Simulation summary

A (110) slab of tetragonal La5AgIn4 [P4/mmm] (7.8 Å thick film) was studied in r²SCAN, where its specific surface energy equals 0.8 J/m². A (10-10) slab of hexagonal RhNiP [P-62m] (20.4 Å thick film) was studied in vdW-DF3-opt1 (remark: doubtful: it includes the strain energy of another functional's geometry), where its specific surface energy equals 1.9 J/m². Within HSE06, a (100) slab of orthorhombic TiIn2 [Cmmm] (6.3 Å thick film) (remark: doubtful: it includes the strain energy of another functional's geometry) is found to have a specific surface energy of 1.1 J/m². The (100) surface of SrTe3 [P-421m] (3.9 Å film) was studied in r²SCAN, where its specific surface energy equals 0.3 J/m². A (11-20) slab of rhombohedral CdZn3Te4 [R3m] (10.9 Å thick film) was studied in r²SCAN, where its specific surface energy equals 0.3 J/m². Within HSE06, a (110) slab of monoclinic Ag2In3Sn2 [C2/m] (8.4 Å thick film) (remark: doubtful: it includes the strain energy of another functional's geometry) is found to have a specific surface energy of 0.3 J/m². Within WC, a (001) slab of triclinic Ti5Mo [P-1] (6.6 Å thick film) (remark: doubtful: it includes the strain energy of another functional's geometry) is found to have a specific surface energy of 2.1 J/m². A (110) slab of tetragonal Y2ZnIn [P4/mmm] (5.1 Å thick film) was studied in PBEsol, where its specific surface energy equals 1.2 J/m². Within optB86b-vdW, the (10-11) surface of AlB2-type MgB2 [P6/mmm] (12.7 Å film) (remark: doubtful: it includes the strain energy of another functional's geometry) is found to have a specific surface energy of 2.1 J/m². A (11-20) slab of rhombohedral Ge4C [R-3m] (5.6 Å thick film) was studied in PBEsol, where its specific surface energy equals 0.6 J/m². Within r²SCAN, a (100) slab of tetragonal RuIr2Co [I4/mmm] (7.5 Å thick film) (remark: doubtful: it includes the strain energy of another functional's geometry) is found to have a specific surface energy of 3.0 J/m². Within PET-OMAD-S (machine-learned potential), a (110) slab of orthorhombic InAlAsSb [Pmn21] (7.5 Å thick film) is found to have a specific surface energy of 0.5 J/m². Within PBEsol, the (11-20) surface of NiCu5 [P-3m1] (7.5 Å film) is found to have a specific surface energy of 2.1 J/m². Within PBEsol, a (100) slab of tetragonal K2PtH4 [P42/mnm] (5.6 Å thick film) is found to have a specific surface energy of 0.2 J/m². A (010) slab of monoclinic SrBiO2Cl [P21/m] (4.2 Å thick film) was studied in MACE-MPA-0 (machine-learned potential), where its specific surface energy equals 0.4 J/m². A (100) slab of tetragonal Ti2VSi2 [P4/mbm] (12.9 Å thick film) was studied in PBEsol, where its specific surface energy equals 2.8 J/m². A (010) slab of monoclinic La4N2O3 [C2/m] (7.3 Å thick film) was studied in LDA (remark: doubtful: it includes the strain energy of another functional's geometry), where its specific surface energy equals 1.1 J/m². Within PBEsol, a (010) slab of orthorhombic CsBeBr3 [Cmc21] (7.1 Å thick film) is found to have a specific surface energy of 0.1 J/m². Within r²SCAN, a (110) slab of tetragonal WIr2Ga [P4/mmm] (4.0 Å thick film) is found to have a specific surface energy of 2.6 J/m². A (110) slab of tetragonal V4Mo5 [I4/mmm] (12.9 Å thick film) was studied in PET-MAD-S 1.6 (machine-learned potential), where its specific surface energy equals 2.8 J/m². A (100) slab of monoclinic Ag3Al [C2/m] (4.0 Å thick film) was studied in HSE06 (remark: doubtful: it includes the strain energy of another functional's geometry), where its specific surface energy equals 0.9 J/m². A (110) slab of tetragonal Ni4ZnAl3 [P4/mmm] (6.1 Å thick film) was studied in SevenNet-0 (machine-learned potential), where its specific surface energy equals 1.3 J/m². A (001) slab of orthorhombic V11Pt [Immm] (18.7 Å thick film) was studied in PET-OMAD-S (machine-learned potential), where its specific surface energy equals 2.9 J/m². Within WC, a (100) slab of tetragonal CaAg2Ga2 [P4/nmm] (6.4 Å thick film) (remark: doubtful: it includes the strain energy of another functional's geometry) is found to have a specific surface energy of 1.0 J/m².